At the HSE06+D3 level, C4Br4S3 in P-1, triclinic (at a pressure of 3 GPa) shows a longest S bond length in the first coordination shell of 1.719 Å and a relative change in volume ΔV/V0 of -20.07 %.
At the HSE06 hybrid DFT level, Sr6TeS4Se in C2/m, monoclinic (at a pressure of 1.5 GPa) shows a longest S bond length in the first coordination shell of 3.101 Å and a relative change in volume ΔV/V0 of -3.002 %.
At the r2SCAN+D3(BJ) level, TiVSn2S8 in P2/m, monoclinic ((001)-plane biaxial strain: +1%) shows a longest S bond length in the first coordination shell of 2.574 Å and an out-of-plane strain ε⊥ for the (001) orientation of -0.371 %.
According to r2SCAN+D3(BJ), C10H4Bi2S2 in P2_1/c, monoclinic ((001)-plane biaxial strain: -1%) has a longest S bond length in the first coordination shell of 1.740 Å and an out-of-plane strain ε⊥ for the (001) orientation of 0.571 %.
At the r2SCAN meta-GGA level, InPSTe2 in Imm2, orthorhombic (at a pressure of 1 GPa) shows a longest S bond length in the first coordination shell of 2.913 Å and a relative change in volume ΔV/V0 of -5.179 %.
At the r2SCAN+rVV10 level, Hf3SSe3Te2 in Cm, monoclinic (uniaxial strain ε = -2.25% along [010]) shows a longest S bond length in the first coordination shell of 2.550 Å and a mean lateral strain ε_lat of 0.407 %.
At the r2SCAN meta-GGA level, CuAg3Zn2Si2S8 in P1, triclinic (uniaxial strain ε = -2% along [010]) shows a longest S bond length in the first coordination shell of 2.555 Å and a mean lateral strain ε_lat of 0.688 %.
At the r2SCAN+D3(BJ) level, C7H9NO6S in P-1, triclinic (at a pressure of 0.5 GPa) shows a longest S bond length in the first coordination shell of 1.572 Å and a relative change in volume ΔV/V0 of -2.249 %.
At the HSE06 hybrid DFT level, Pb5SSe4 in C2/m (-1% biaxial strain in the (001) plane) shows a longest S bond length in the first coordination shell of 3.020 Å and an out-of-plane strain ε⊥ for the (001) orientation of 0.693 %.
According to HSE06 hybrid DFT, LiSeAsS in Cm, monoclinic ((100)-plane biaxial strain: +1%) has a longest S bond length in the first coordination shell of 2.176 Å.
At the HSE06+D3 level, C10H6S2 in P-1, triclinic (at a pressure of 0.5 GPa) shows a longest S bond length in the first coordination shell of 1.727 Å and a relative change in volume ΔV/V0 of -4.307 %.
According to r2SCAN+D3(BJ), As4SO7 in P-1, triclinic (at a pressure of 3 GPa) has a longest S bond length in the first coordination shell of 2.019 Å and a relative change in volume ΔV/V0 of -11.89 %.